Calculated properties

At the ωB97M(2)//PBE0-D3(BJ) level, the gas-phase reaction RhI3 + NH3 → RhI2(NH2) + HI (remark: not checked against measurements; the saddle lies below the separated products; the barrier from the reactants' complex may be much higher) shows a one-step enthalpic barrier at 298 K, measured from the isolated reactants of 63.6 kJ mol⁻¹.
According to CCSD(T)//PBE0-D3(BJ), the gas-phase reaction BiH2(NHtBu) → BiH2(NH2) + Me2C=CH2 (remark: not checked against measurements) has a ΔH^‡(298 K), single step of 249.4 kJ mol⁻¹.
At the r²SCAN-D4//PBE0-D3(BJ) level, the gas-phase reaction ZnH(nPr) → ZnH2 + propene (remark: not checked against measurements) shows a ΔH^‡(298 K), single step of 156.2 kJ mol⁻¹.
According to CCSD(T)//PBE0-D3(BJ), the gas-phase reaction AlCl2(OiPr) → AlHCl2 + Me2CO (remark: not checked against measurements; the saddle lies below the separated products) has a ΔH^‡(298 K), single step of 127.5 kJ mol⁻¹.